Computed values

Compound	Space group	System	Functional	Remark	Formation energy per atom [eV atom⁻¹]
rhombohedral ZrTiV₂N₄	R-3m	-	DFT-LDA	doubtful: it includes the strain energy of another functional's geometry	-1.71
orthorhombic ZrTiCoGe	Pmc2₁	-	PET-OMat-S (machine-learned potential)	-	-0.54
orthorhombic Y₃BiO₄Se₂	Amm2	-	GGA-PBEsol	-	-2.61
WMoS2Se2	Pmc21	sheet, 1 layer	r²SCAN+D3(BJ)	-	-0.77
HfGeO4	I41/a	-	r²SCAN	-	-2.83
Ba2InPbP	P21/m	-	PET-MAD-S 1.6 (machine-learned potential)	-	-0.91
rhombohedral Ba₄Mg₄Ag₄AlGa₃	R3m	-	r²SCAN	-	-0.27
tetragonal In₂AsSb	I-42d	-	PET-OMAD-S (machine-learned potential)	-	-0.13